DFT results

## ditantalum nitride (space group P-3m1, No. 164), Cu randomly substituted for Ta, Ta-site fraction 18%, overall site fraction 12.1/100
PBEsol results
typical Cu–Cu nearest-neighbor distance: 2.61 Å
typical nearest-neighbor distance from Cu to N: 2.32 Å
typical nearest-neighbor distance from Cu to Ta: 2.64 Å
typical N–N nearest-neighbor distance: 2.97 Å
typical nearest-neighbor distance from N to Ta: 2.10 Å
typical Ta–Ta nearest-neighbor distance: 2.93 Å